First-principles data

Q: What does r²SCAN give for pyrochlore Tb2Hf2O7?
A: The shear modulus μ is 105 GPa and the elastic modulus is 264 GPa.

Task: estimate the r²SCAN result for RbCu2(SO4)2(OH)·H2O (space group Cm).
Answer: shear modulus μ 25 GPa and elastic modulus 63 GPa

Task: estimate the r²SCAN result for Pt4Cu3Ge (space group I4/mmm).
Answer: shear modulus μ 63 GPa and elastic modulus 171 GPa

Task: estimate the r²SCAN result for Zn6GeSi2Se12 (space group I-42m).
Answer: shear modulus μ 24 GPa and elastic modulus 61 GPa

Task: estimate the r²SCAN result for Ba2Pd17 (space group R-3m).
Answer: shear modulus μ 42 GPa and elastic modulus 114 GPa

Task: estimate the r²SCAN result for chalcopyrite MgSiP2 (space group I-42d).
Answer: shear modulus μ 38 GPa and elastic modulus 98 GPa

Q: What does r²SCAN give for Ba2GeS4 (space group Pnma)?
A: The shear modulus μ is 12 GPa and the elastic modulus is 32 GPa.

Q: What does r²SCAN give for Ru4AlSi3 (space group I4/mmm)?
A: The shear modulus μ is 126 GPa and the elastic modulus is 326 GPa.